Simulation summary

aminated monoclinic HfO2(001), with 3.8 bridging NH2 and 3.8 bridging OH per nm², reaction C4H9S* → C4H8 + S* + H* at a full inhibitor layer of butanethiol (bound by BuSH + NH2* → C4H9S* + NH3; 3.8 per nm²), 1.06 nm² cell by HSE06-D3(BJ)//r²SCAN+rVV10 (remark: r2SCAN+rVV10 missed its lab check on layers' densities and losses; other bonds change too; the slab has a lower form) => ΔEr (products adsorbed on the surface) 1.73 eV, energy change of reaction, with the gaseous product released from the surface 2.26 eV, gaseous product desorption energy 0.53 eV